Simulation summary

crystal & space group & method & result \\
\hline
C$_{26}$H$_{24}$Cl$_{2}$N$_{8}$NiO$_{10}$S$_{2}$ & P$\bar{1}$ & r²SCAN+rVV10 & distance to the next valence band of its spin 0.32 eV; distance to the valence top of the other spin 0.41 eV \\
LaGaO$_{3}$ & P4/mbm & r²SCAN shifted to the HSE06 gap & refractive index at long wavelengths 2.08; electronic permittivity 4.34; refractive index at 589 nm 2.12; birefringence at long wavelengths 0.036; birefringence at 589 nm 0.038; Abbe number 39 \\
V$_{3}$NiP$_{4}$ & Pm & r2SCAN & energy of formation -0.7 eV/atom \\
Sr$_{2}$P$_{2}$S$_{6}$·10H$_{2}$O & P$\bar{1}$ & r²SCAN+rVV10 & bulk over shear modulus 2.72; longitudinal sound speed 4.37 km/s; transverse sound speed 2.17 km/s; mean sound speed 2.44 km/s; Debye temperature 321 K; minimum lattice thermal conductivity 0.95 W/(m K) \\